Simulation summary

Task: estimate the LAK on r2SCAN geometries result for a Ga atom (bonded to 4 O; 3.00 Å from the defect) at interstitial H (charge -1; as H on metal; nearest metals Zn at 1.6 Å, Zn at 1.8 Å, Ga at 3.0 Å, Zn at 3.4 Å and Zn at 3.4 Å) in a-InGaZnO4 model prepared by cooling at 3 K/ps (remark: such values missed their lab check; a learned potential made the glass; usually not the lowest form at this charge; includes a lasting rearrangement of the glass).
Answer: C_Q(⁷¹Ga) -19.4 MHz